[DFT-PBE] WC-type NbN(11-20) surface, 5.9 Å film: surface energy = 2.82 J/m2
[PET-OMat-S (machine-learned potential)] YSc2N3(10-10) surface [P-3m1], 8.5 Å film: surface energy = 2.67 J/m2
[PET-OMAD-S (machine-learned potential)] zincblende MgSe(110) surface, 4.2 Å film: surface energy = 0.42 J/m2
[PBE+D3] wurtzite CdS(11-20) surface [P63mc], 10.3 Å film (remark: doubtful: it includes the strain energy of another functional's geometry): surface energy = 0.54 J/m2
[MACE-MPA-0 (machine-learned potential)] delafossite AuAlO2(11-20) surface [R-3m], 7.2 Å film: surface energy = 1.17 J/m2
[DFT-PBEsol] CsCrS2(11-20) surface [R-3m], 5.5 Å film: surface energy = 0.39 J/m2
[DFT-PBE] Pb2TeS(11-20) surface [R-3m], 6.5 Å film (remark: doubtful: it includes the strain energy of another functional's geometry): surface energy = 0.44 J/m2
[PET-OMAD-S (machine-learned potential)] orthorhombic CuS [Cmcm], (001) surface, 21.9 Å film: surface energy = 0.67 J/m2